According to PBE, a sheet of V3Se4S2 has a net moment of 0.2 μB per atom.
According to PBEsol, TaSbO5 (space group Pm) has a density of 6.578 g/cm³, a mean distance to the nearest neighbour of 1.924 Å, a lattice constant a of 3.866 Å, a lattice constant b of 3.834 Å, a lattice constant c of 6.754 Å and a β of the conventional cell of 105.2 °.
At the MACE-MPA-0 (machine-learned potential) level, InSbO4 (space group P-4m2) (P = 2 GPa) shows a volume of 11 Å³ per atom.
According to r²SCAN, CdGeAs2 (space group Aem2) (-0.8% biaxial strain in the (100) plane) has a volume of 25 Å³ per atom.
At the PBE level, Zn2SSe (space group R3m) shows a lowest optical phonon at the zone centre (negative if imaginary) of 61.83 cm⁻¹ and a mean electronic relative permittivity of 6.632.
According to PBE+U, Co2Zn2Ta2O9 (space group P-3c1) has a computed gap between filled and empty bands at the mesh's k-points, which can be wider than the band gap (0 if under 0.1 eV) of 2.84 eV.
At the PBEsol level, ordered Cd0.5Hg0.5S0.5Se0.5 (space group P3m1) (uniaxial [0001] strain of -0.8%) (remark: without LO-TO splitting) shows a top optical phonon of 259 cm⁻¹.
Experimentally, PbS (Fm-3m) has a band gap of 0.4 eV (bulk). According to vdW-DF-cx, rock-salt PbS has a computed band gap of 0.4 eV.
Experimentally, HgIn (R-3m) has a band gap of 0 eV (a metal, no gap). At the RPBE+D3 level, HgIn (space group R-3m) shows a computed band gap of 0.0 eV.
According to PBEsol, an ultrathin sheet of SnMgO2 (+1% in-plane biaxial strain) has a mean electron mass of 0.80 electron masses.
As measured, NbC (Fm-3m) has a zone-centre TO phonon of 17 THz (zone-centre optical mode, TO and LO not distinguished). At the SevenNet-l3i5 (machine-learned potential) level, rock-salt NbC (space group Fm-3m) (remark: without LO-TO splitting) shows a top optical phonon of 457 cm⁻¹.
According to LDA, TiNb5N6 (space group R32) has an energy of formation of -1.7 eV per atom.
According to PBE, γ-TeO2 (space group P212121) (+2% biaxial strain in the (100) plane, other dimensions held) has a mean distance to the nearest neighbour of 1.898 Å, a shortest distance from O to its first shell of neighbours of 1.880 Å and a longest distance from O to its first shell of neighbours of 2.110 Å.
According to PBE, W2MoO9 (space group P-3m1) (+2% equibiaxial strain in (0001)) (remark: doubtful: the gap is so narrow that the bands may be inverted) has a mean electron mass of 0.23 electron masses.
According to r²SCAN, K2Br3 (space group R-3c) (at 8 GPa) has a volume of 26 Å³ per atom.
At the PBEsol level, HfW2NbC4 (space group Pmm2) shows an energy of formation of -0.2 eV per atom.